First-principles data

| crystal | system | theory | remark | solution energy (relative to the free gas, negative if bound) [eV] |
|---|---|---|---|---|
| H-containing amorphous SiOCN (11 at.% H, simulated as Si40O40N18C10H14) | one Kr atom, most favorable site in one cell, center to nearest glass atom 2.87 Å before insertion, shortest contact after insertion 2.88 Å for Kr–H | r2SCAN on r2SCAN+rVV10 geometries | not checked against measurements; the glass is a bond-switching model | -0.09 |